DFT results

Ru5Pt3Al8 [Pm-3m]; HSE06 (remark: doubtful: it includes the strain energy of another functional's geometry); enthalpy of mixing ΔH_mix from the Pm-3m end members RuAl and PtAl -192.0 meV/atom
LiFeN [Pmn2_1], (100) facet, film 5.7 angstroms in thickness; N12; mean density of states in a window of roughly ±0.2 eV centred on E_F 0.424 states/eV per atom; DOS spin polarization near E_F -42.88 %; largest on-site spin moment 1.934 Bohr magnetons
Co3CuAl2 [P4mm], (110) facet, film 3.9 angstroms in thickness; r2SCAN (remark: doubtful); DOS spin polarization near E_F -14.75 %
RbVO3 [Pbcm], (010) facet, film 5.7 angstroms in thickness; HSE06; E_vac − E_VBM 7.29 eV